Simulation summary

When Mn substituting for Al at the Σ3 (111)[11̄0] symmetric tilt grain boundary in CsCl-type RuAl (3.24 solute atoms/nm²) is calculated with LDA + Landauer transport (remark: the same calculation in r2SCAN missed its lab check on pure metals' clean boundaries; the solute hardly binds there; the solute's site lies off the boundary plane; what a magnetic solute adds depends strongly on the functional; may not be converged), the spin-up resistance-area product is 3.44 fΩ m² and the spin-down resistance-area product is 3.05 fΩ m².
We ran PBEsol + Landauer transport on Co at the (101̄3)[12̄10] symmetric tilt grain boundary in hcp Ru (taking the place of ruthenium atoms, 1.5 solute atoms per square nanometre) (remark: the same calculation in r2SCAN missed its lab check on pure metals' clean boundaries; the functionals differ widely on the added resistance; what a magnetic solute adds depends strongly on the functional; the functionals differ on the solute's moment; may not be converged; its magnetic state is unsure) and found that its spin-up resistance-area product is 0.663 fΩ m² and its spin-down resistance-area product is 0.641 fΩ m².
When Mn at the Σ9 (114)[1-10] symmetric tilt grain boundary in fcc Cu (substituting for Cu, 0.92 solute atoms per nm²) is calculated with PBEsol + Landauer transport (remark: the same calculation in r2SCAN missed its lab check on pure metals' clean boundaries; a lower structure may exist; what a magnetic solute adds depends strongly on the functional; may not be converged), the spin-up resistance-area product is 0.242 fΩ m² and the spin-down resistance-area product is 0.389 fΩ m².
When Ni at the Σ11 STGB (boundary plane (113), tilt axis [11̄0]) in fcc Rh (taking the place of rhodium atoms, 1.19 solute atoms per square nanometre) is calculated with r2SCAN + Landauer transport (remark: this method missed its lab check on pure metals' clean boundaries; what a magnetic solute adds depends strongly on the functional; the functionals differ on the solute's moment; may not be converged), the spin-up resistance-area product is 0.454 fΩ m² and the spin-down resistance-area product is 0.409 fΩ m².